When an O atom (neighbours In at 2.15 Å (which has 5 O), In at 2.22 Å (6 O), In at 2.23 Å (5 O), In at 2.33 Å (6 O)) in non-crystalline In2O3 (quenched, defect-free, sample ID 5, 1 eV broadening applied, energy calibrant: measured ZnO peak) is calculated with r²SCAN with a full core hole (remark: not checked against measurements; a learned potential made the glass), the O K-edge absorption intensity at the top of peak 1 of 4 (as a cross section) is 1.34 Mb, the O K-edge absorption cross section at the 2nd of 4 peaks is 0.76 Mb, the O K-edge XANES peak cross-section (peak 3 of 4) is 0.60 Mb and the O K-edge XAS intensity at the top of peak 4 of 4 (as a cross section) is 0.47 Mb. When an O atom (neighbours Zn at 1.83 Å (which has 3 O), Zn at 1.87 Å (4 O), Zn at 1.89 Å (4 O)) in amorphous oxide of Ga and Zn in the atomic ratio 2:1 (quenched, defect-free, sample ID 6, 1 eV broadening applied, energy calibrant: measured ZnO peak) is calculated with r²SCAN with half a core hole (remark: not checked against measurements; a learned potential made the glass), the O K-edge absorption intensity at the top of peak 1 of 2 (as a cross section) is 1.15 Mb and the O K-edge absorption cross section at the 2nd of 2 peaks is 0.63 Mb. When an O atom (neighbours Zn at 2.00 Å (which has 4 O), In at 2.09 Å (5 O), In at 2.10 Å (5 O), Zn at 2.14 Å (5 O)) in amorphous oxide with a metal composition of In:Ga:Zn = 2:1:3 (quenched, defect-free, sample ID 7, 1 eV broadening applied, energy calibrant: measured ZnO peak) is calculated with LAK with a full core hole on r²SCAN geometries (remark: not checked against measurements; a learned potential made the glass), the O K-edge absorption intensity at the top of peak 1 of 3 (as a cross section) is 0.83 Mb, the O K-edge absorption cross section at the 2nd of 3 peaks is 0.82 Mb and the O K-edge XANES peak cross-section (peak 3 of 3) is 0.52 Mb. We ran r²SCAN with a full core hole on an O atom (neighbours Ga at 1.90 Å (which has 4 O), Zn at 2.01 Å (4 O), Zn at 2.07 Å (4 O), Ga at 2.11 Å (5 O)) in amorphous oxide of Ga and Zn in the atomic ratio 1:1 (quenched, defect-free, sample ID 2, 1 eV broadening applied, energy calibrant: measured ZnO peak) (remark: not checked against measurements; a learned potential made the glass) and found that its O K-edge absorption intensity at the top of peak 1 of 2 (as a cross section) is 1.02 Mb and its O K-edge absorption cross section at the 2nd of 2 peaks is 1.21 Mb. We ran r²SCAN with a full core hole on an O atom (neighbours Ga at 1.88 Å (which has 5 O), Ga at 1.92 Å (5 O), Ga at 1.93 Å (5 O), In at 2.39 Å (6 O)) in amorphous oxide with a metal composition of In:Ga:Zn = 1:3:2 (quenched, defect-free, sample ID 8, 1 eV broadening applied, energy calibrant: measured ZnO peak) (remark: not checked against measurements; a learned potential made the glass) and found that its O K-edge absorption intensity at the top of peak 1 of 3 (as a cross section) is 1.26 Mb, its O K-edge absorption cross section at the 2nd of 3 peaks is 0.66 Mb and its O K-edge XANES peak cross-section (peak 3 of 3) is 0.86 Mb. When an O atom (neighbours Ga at 1.86 Å (which has 4 O), In at 2.09 Å (4 O), In at 2.10 Å (6 O)) in amorphous oxide with a metal composition of In:Ga:Zn = 2:1:2 (quenched, defect-free, sample ID 7, 1 eV broadening applied, energy calibrant: measured ZnO peak) is calculated with r²SCAN with half a core hole (remark: not checked against measurements; a learned potential made the glass), the O K-edge absorption intensity at the top of peak 1 of 2 (as a cross section) is 0.99 Mb and the O K-edge absorption cross section at the 2nd of 2 peaks is 1.03 Mb. When an O atom (neighbours Zn at 1.92 Å (which has 4 O), In at 2.10 Å (5 O), In at 2.11 Å (6 O)) in amorphous oxide of In and Zn in the atomic ratio 1:1 (quenched, defect-free, sample ID 5, 1 eV broadening applied, energy calibrant: measured ZnO peak) is calculated with LAK with a full core hole on r²SCAN geometries (remark: not checked against measurements; a learned potential made the glass), the O K-edge absorption intensity at the top of peak 1 of 2 (as a cross section) is 0.74 Mb and the O K-edge absorption cross section at the 2nd of 2 peaks is 0.84 Mb. We ran r²SCAN with half a core hole on an O atom (neighbours Ga at 1.85 Å (which has 4 O), Ga at 1.87 Å (5 O), Zn at 2.00 Å (4 O), Ga at 2.14 Å (5 O)) in amorphous In-Ga-Zn oxide (In:Ga:Zn = 1:2:1) (defect-free, quenched sample 7, 1 eV broadening, energy scale calibrated to ZnO's measured peak) (remark: not checked against measurements; a learned potential made the glass) and found that its O K-edge absorption intensity at the top of peak 1 of 3 (as a cross section) is 1.17 Mb, its O K-edge absorption cross section at the 2nd of 3 peaks is 1.35 Mb and its O K-edge XANES peak cross-section (peak 3 of 3) is 0.65 Mb. We ran r²SCAN with a full core hole on an O atom (neighbours Ga at 1.82 Å (which has 4 O), Zn at 1.98 Å (4 O), Zn at 2.02 Å (5 O), Zn at 2.11 Å (5 O)) in InGaZnO4 (amorphous, quench rate = 3 K/ps) (quenched, defect-free, sample ID 6, 1 eV broadening applied, energy calibrant: measured ZnO peak) (remark: not checked against measurements; a learned potential made the glass) and found that its O K-edge absorption intensity at the top of peak 1 of 2 (as a cross section) is 0.88 Mb and its O K-edge absorption cross section at the 2nd of 2 peaks is 1.04 Mb. When an O atom (of a hydroxyl; neighbours Ga at 1.84 Å (which has 4 O), Ga at 1.95 Å (5 O); H at 0.977 Å; 0.98 Å from the defect) at interstitial H (charge +1; as a hydroxyl; nearest metals Ga at 2.4 Å, Ga at 2.4 Å, Ga at 2.8 Å, Zn at 2.9 Å and Ga at 3.0 Å) in amorphous Ga-Zn oxide (Ga:Zn = 5:1) (1 eV broadening, energy scale calibrated to ZnO's measured peak) is calculated with LAK with a full core hole on r²SCAN geometries (remark: not checked against measurements; a learned potential made the glass), the O K-edge absorption intensity at the top of peak 1 of 2 (as a cross section) is 1.41 Mb and the O K-edge absorption cross section at the 2nd of 2 peaks is 0.67 Mb. We ran r²SCAN with a full core hole on an O atom (neighbours Ga at 1.86 Å (which has 4 O), In at 2.04 Å (5 O), In at 2.31 Å (5 O); 1.98 Å from the defect) at an O vacancy (charge +2; the missing O was bonded to 1 In and 2 Ga; nearest metals Ga at 2.2 Å, In at 2.2 Å, Ga at 2.8 Å, Zn at 3.0 Å and In at 3.1 Å) in amorphous In-Ga-Zn oxide (In:Ga:Zn = 2:3:1) (1 eV broadening, energy scale calibrated to ZnO's measured peak) (remark: not checked against measurements; a learned potential made the glass) and found that its O K-edge absorption intensity at the top of peak 1 of 5 (as a cross section) is 1.26 Mb, its O K-edge absorption cross section at the 2nd of 5 peaks is 0.58 Mb, its O K-edge XANES peak cross-section (peak 3 of 5) is 0.63 Mb, its O K-edge XAS intensity at the top of peak 4 of 5 (as a cross section) is 0.62 Mb and its O K-edge XAS intensity at the top of peak 5 of 5 (as a cross section) is 0.45 Mb. When an O atom (neighbours Ga at 1.80 Å (which has 4 O), In at 2.07 Å (6 O), In at 2.10 Å (6 O)) in amorphous oxide with a metal composition of In:Ga:Zn = 10:1:1 (quenched, defect-free, sample ID 6, 1 eV broadening applied, energy calibrant: measured ZnO peak) is calculated with r²SCAN with a full core hole (remark: not checked against measurements; a learned potential made the glass), the O K-edge absorption intensity at the top of peak 1 of 4 (as a cross section) is 1.28 Mb, the O K-edge absorption cross section at the 2nd of 4 peaks is 0.85 Mb, the O K-edge XANES peak cross-section (peak 3 of 4) is 0.67 Mb and the O K-edge XAS intensity at the top of peak 4 of 4 (as a cross section) is 0.34 Mb.